DFT results

According to LAK on r2SCAN geometries, an O atom (bonded to 1 In, 1 Ga and 1 Zn; 3.81 Å from the defect) at an O vacancy (charge +2; the missing O was bonded to 2 In, 1 Ga and 1 Zn; nearest metals In at 2.3 Å, Zn at 2.5 Å, In at 3.0 Å, Ga at 3.3 Å and Ga at 3.4 Å) in InGaZnO4 quenched into the amorphous state at 270 K ps⁻¹ (remark: such values missed their lab check; a learned potential made the glass; includes a lasting rearrangement of the glass) has a C_Q(¹⁷O) of 3.28 MHz.

According to ωB97X-D3(BJ), gaseous PHCl2⁺ (doublet, cation of: dichlorophosphine) has a ZPE of 0.344 eV.

According to LAK on r2SCAN geometries, an O vacancy (charge +1; the missing O was bonded to 2 In and 2 Ga; nearest metals Ga at 1.8 Å, Ga at 2.2 Å, In at 2.5 Å, In at 2.6 Å and In at 3.6 Å) in amorphous oxide of In and Ga in the atomic ratio 3:1 (remark: not checked against measurements; a learned potential made the glass; it may ionize in a larger cell; this form is never the stable one in HSE06) has a second-moment width √M2 of the full In, Ga and H ESR hyperfine envelope of 99.3 mT, a residual In, Ga and H hyperfine-induced ESR width without the dominant nucleus (SD of the full spectrum about its centre) of 26.6 mT and a spin participation ratio (as a fraction of a cell of about 180 atoms) of 0.033.

According to r2SCAN+rVV10, benzaldehyde adsorbed on bare Mo(110) (1.12 nm² cell) has an adsorption-induced dipole moment per cell, positive if its positive end points away from the surface of 0.35 e Å, a work function change ΔΦ on adsorption of -0.62 eV, a zero-point correction to the adsorption energy, ΔE_ZPE of -0.11 eV and an adsorption entropy ΔS_ads at 250 °C and 1 bar, harmonic approximation of -222 J/(mol K).

At the DFT-PBEsol level, a single Co adatom on 1L-MoTe2 (remark: the same calculation in r2SCAN+rVV10 missed its lab check on metal adatoms; the adatom is metastable, as it's lower once it enters or rearranges the surface) shows an atomic adsorption energy with respect to the isolated atom (negative means binding) of -2.959 eV.

According to B3LYP-D4/C-PCM with no outer waters, [Fe(C2H3N3)(H2O)5]³⁺ in aqueous solution (octahedral, sextet, ligand bound by 1 ring N, protonated at ring N; ligand, in any protonation state: 1,2,4-triazole) has a highest ν_harm of 3797 cm⁻¹.

At the rev-vdW-DF2 with spin-orbit coupling level, a parallel bilayer of GaSe-type AlTe on InSe in AbbA BccB stacking (stacking listed bottom to top, anions in uppercase, layers strained to a common in-plane lattice constant) (remark: not checked against measurements) shows a calculated band gap Eg of 0.92 eV.

According to DFT-PBEsol, K3Au5Pb (Imma) (r2SCAN structure, axes a < c < b) has a (ρ₀λ)_a, constant mean free path of 26.4 ×10⁻¹⁶ Ω m², a b-axis ρ₀λ figure of merit in the constant-mean-free-path approximation of 77.2 ×10⁻¹⁶ Ω m², a c-axis ρ₀λ figure of merit in the constant-mean-free-path approximation of 59.2 ×10⁻¹⁶ Ω m² and a resistivity-mean free path product ρλ in the constant-λ approximation (from the orientationally averaged conductivity) of 44.3 ×10⁻¹⁶ Ω m².

At the LAK ΔSCF on r2SCAN geometries level, an In atom (neighbours O at 2.06, 2.15, 2.18, 2.20 and 2.23 Å; nearest metal Zn at 2.95 Å; 3.83 Å from the defect) at interstitial H (charge +1; as a hydroxyl; nearest metals Zn at 2.3 Å, In at 2.6 Å, In at 2.7 Å, In at 2.8 Å and In at 2.9 Å) in amorphous In-Ga-Zn-O (In:Ga:Zn = 5:1:3) (remark: not checked against measurements; a learned potential made the glass; without the cell's charged background, about 0.2 eV higher per unit of positive charge) shows an In 3d BE shift vs. mean In BE of the defect-free film of -0.12 eV.

According to transition-state theory on rev-vdW-DF2//r2SCAN+rVV10, the reaction O-H* + Ru(dmbd)(CO)3 → O-Ru(CO)3(dmbd·H)* (Ru(dmbd)(CO)3 = tricarbonyl(2,3-dimethylbutadiene)ruthenium) at a full inhibitor layer of butylphosphonic acid (bound by BuPO3H2 + OH* → PC4H10O3* + H2O; 3.4 per nm²) on amorphous SiO2 surface with an OH density of 4.1 nm⁻² (1.45 nm² surface unit cell, gas-phase pressure of 10 Pa) (remark: not checked against measurements; from a constrained structure, not a true saddle; one patch of a glass that a learned potential made; the slab has a lower form; with estimated vibrations) has a log10 of the rate constant from the adsorbed state in s⁻¹ at 250 °C of -38.6.

At the ωB97M-V//ωB97X-D3(BJ) level, the gas-phase dissociative ionization e⁻ + GaMe2(nBu) → GaMe(nBu) + CH3⁺ + 2 e⁻ (remark: not checked against measurements) shows a thermochemical threshold at 0 K of 12.98 eV.

At the DFT-r2SCAN level, diffusion of interstitial Pt in cubic In2O3 (path: the lowest for long-range travel, charge +2) (remark: depends on the cell's size; not checked against measurements) shows a ΔP_min, lowest principal value of the transition-state elastic dipole tensor less the orientational average of the ground-state one (P > 0 for expansion) of -1.7 eV, an intermediate principal value of the saddle-point elastic dipole tensor relative to the orientation-averaged ground state (positive = expansive) of 11.0 eV and a largest principal value of the saddle-point elastic dipole tensor relative to the orientationally averaged ground-state dipole tensor (positive for lattice expansion) of 14.4 eV.

According to r2SCAN+rVV10//rev-vdW-DF2, the decomposition of CO* into C* and O* over Ru(0001) with a pre-existing adlayer of 5.9 CO/nm² (surface cell area 1.02 nm²) (remark: the same calculation in rev-vdW-DF2 missed its lab check on clean surfaces' barriers; any barrier to entering the layer is left out) has a transition-state energy referenced to the vapor-phase reactant of 0.00 eV.

At the DFT-HSE06 level, polar orthorhombic (Pca21) ZrO2 with Mg on 3.12% of the cation sites and compensating vacancies on 1.56% of the O sites (fully relaxed Zr31MgO63 supercell, one special quasi-random structure) (remark: not checked against measurements) shows an average ion-clamped dielectric constant ε∞ of 4.61.

At the r2SCAN+rVV10 level, BaZrO3 perovskite ((111) epilayer with 0% biaxial strain, sp. gr. C2/m, pseudocubic a ≤ b ≤ c) (remark: this method missed its lab check; its symmetry isn't settled; r2SCAN+rVV10 missed a lab check of how strain shifts anatase's soft mode) shows a soft phonon frequency for polarization along a of 112 cm⁻¹, a soft-mode wavenumber along b of 112 cm⁻¹, a frequency of the soft mode polarized along c of 115 cm⁻¹, a proportion of the ionic dielectric response along a arising from the soft phonon of 0.12, a Δε_soft/ε_ion along b of 0.37 and a Δε_soft/ε_ion along c of 0.47.

At the DFT-HSE06 level, YNiGa4 (Cmcm, orthorhombic) (r2SCAN-relaxed structure, a < c < b) shows a vF (Fermi-surface average) of 8.58 ×10⁵ m/s.

According to RPBE on r2SCAN geometries, Li on Ta's site in amorphous Ta50Si20N30 (mean over sites) (remark: not checked against measurements; a learned potential made the glass; sites were chosen for an easy hop of the host's atom) has a vacancy binding energy, Eb, with a neighbouring Ta vacancy (positive if attractive) of 0.21 eV.

According to DFT-r2SCAN, an In atom (bonded to 5 O; to 4 O without the defect; 2.88 Å from the defect) at interstitial H (charge -1; as a hydroxyl; nearest metals In at 2.6 Å, Zn at 2.6 Å, In at 2.6 Å, Zn at 2.7 Å and In at 2.9 Å) in amorphous oxide of In and Zn in the atomic ratio 1:1 (remark: such values missed their lab check, which had only other elements; a learned potential made the glass; it may ionize in a larger cell; metals trap two of the electrons, and in HSE06 such forms are almost never as stable as charge +1) has a ¹¹⁵In nuclear quadrupole coupling constant (C_Q) of 272 MHz and an electric-field-gradient (EFG) asymmetry η of 0.70.

According to r2SCAN-D4 on a saddle from the learned potential OrbMol-v2, the gas-phase conversion of SiH3N(CH3)2 to SiH3SiCl3 via silylation by SiHCl3 with release of HN(CH3)2 (remark: not checked against measurements; DFT didn't confirm this saddle) has a transition-state energy without ZPE or thermal corrections vs. the free reactants (singlet route, step 2 of 2) of 98.1 kJ mol⁻¹.

According to r2SCAN+rVV10, Ti adatom on free-standing O-doped 1H-MoTe2 monolayer (one upper-face Te replaced by O) (initial adsorption site, atom arriving from below) (remark: this method missed its lab check) has a z coordinate relative to the sheet's mid-plane of -0.91 angstrom.

At the r2SCAN-D4//ωB97X-D3(BJ) level, the gas-phase dissociative ionization e⁻ + CH2FCH2F → CH2FCHF + H⁺ + 2 e⁻ (parent molecule: 1,2-difluoroethane) shows a thermochemical threshold at 0 K of 17.56 eV.

According to r2SCAN+rVV10, SiH2(NEt2)2 adsorbed on amorphous Si3N4 with 4.3 NH2 and 4.3 NH per nm² (intact molecule, surface coverage 0.43 nm^-2) (remark: one small patch, and a learned potential made the glass; the surface is metastable, as it has a lower form) has a Bader charge on the adsorbate (net, positive for electron loss) of 0.00 e and an adsorbate-induced shift of the vacuum level of 0.08 eV.

According to HSE06 on r2SCAN geometries, H_i at the 90° C-core Shockley partial in the basal plane of SiC (P6_3mc, hexagonal) (4H polytype, Burgers vector 1/3⟨1-100⟩, line along ⟨11-20⟩, glide plane (0001), core structure: glide set, with the single-period reconstruction, one defect per 12.3 Å of line) (remark: not checked against measurements) has a most stable charge state at the dislocation core with the Fermi level at mid-gap of 0.00 e, a most stable charge state in the bulk with the Fermi level at mid-gap of 1 e, a 0/-1 charge-state transition energy at the dislocation core, referenced to the bulk valence band edge of 2.03 eV and a +1/-1 charge-state transition energy in the bulk crystal, away from the dislocation, referenced to the bulk valence band edge of 1.77 eV.

According to DFT-r2SCAN, t-phase (P42/nmc) ZrO2 with Y and Ce dopants on 6.25% and 3.12% of the cation sites and compensating vacancies on 1.56% of the O sublattice (fully relaxed Zr29Y2CeO63 supercell, one special quasi-random structure) (remark: not checked against measurements) has an average ion-clamped dielectric constant ε∞ of 5.07.

At the r2SCAN-D4//ωB97X-D3(BJ) level, the gas-phase dissociative electron attachment e⁻ + GeMe3(NHMe) → GeMe2(NHMe) + CH3⁻ (remark: not checked against measurements) shows a thermochemical threshold at 0 K of 3.12 eV.

At the optB88-vdW//rev-vdW-DF2 level, AlF2* → AlF* + F* on the Al-terminated Al3Ti(110) surface (remark: this method puts whole depositions too far uphill) shows a reaction energy at infinite separation of the adsorbed species of 0.55 eV.

According to r2SCAN+rVV10//rev-vdW-DF2, Al(CH3)2F* on Al/Ni-terminated NiAl(110) (remark: the same calculation in rev-vdW-DF2 missed its lab check on binding energies) has a harmonic-oscillator adsorption free energy at 10 Pa, 200 °C of -0.14 eV, a harmonic-oscillator adsorption free energy at 10 Pa, 300 °C of 0.12 eV and a harmonic-oscillator adsorption free energy at 10 Pa, 400 °C of 0.39 eV.

According to PW6B95-D3(BJ)//ωB97X-D3(BJ), the formation of ScCl2 and CH3Cl from ScCl3 and CH3 via gas-phase abstraction (remark: the same calculation in ωB97M-V missed its lab check on activation energies; the saddle lies below the separated products) has a 298 K activation enthalpy for the doublet channel measured from the separated-reactant asymptote of 75.9 kJ mol⁻¹.

According to PBEsol ΔSCF on r2SCAN+rVV10 geometries, a surface Hf atom (bonded to 6 O, and to O of the adsorbate; 1.4 Å below the adsorbate-free surface's top heavy atom; one of 2 alike) beside reacted acetic acid (split into C2H3O2 (on Hf) and H (on O)) on clean (-111) face of HfO2 in the monoclinic phase (adsorbed at a surface density of 0.76 × 10¹⁴ per cm²) (remark: its lab check passed, but had no case like this; other products may be lower; less sure for a transition metal in a compound) has a Hf 4f7/2 core-level shift with respect to the substrate line of -0.02 eV.

According to HSE06 on r2SCAN geometries, diffusion of interstitial Cu in WC (P-6m2, hexagonal) (remark: not checked against measurements; a hybrid on so coarse a k-mesh is unreliable in a metal) has an activation energy for migration within the (001) plane of 4.05 eV.

At the one-shot HSE06 on r2SCAN+rVV10 orbitals and geometries level, a free-standing (100) film of 6 cation layers cut from polar orthorhombic (Pca21) HfO2 (polar axis c, 1×2 cell, bare, doped with 2 Al for Hf and 1 O vacancy per 51 Å² cell, dopants in the outermost cation layer) (remark: not checked against measurements; the doped film is only metastable) shows a dissolution energy of α-Al₂O₃ in the host, with monoclinic HfO2 expelled of -0.059 eV per Al.

According to HSE06//r2SCAN+rVV10, the reaction O(surface) + 2 HBr(g) → 2 Br(surface) + H2O(g) on initially bare wurtzite ZnO(10-10) after substituting 2 Br for each of 6.0 O per nm² (1.34 nm² surface cell) (remark: not checked against measurements) has an average reaction energy from zero to this coverage of -1.99 eV and a mean energy change of the reaction on going from 4.5 nm⁻² to this coverage of -1.14 eV.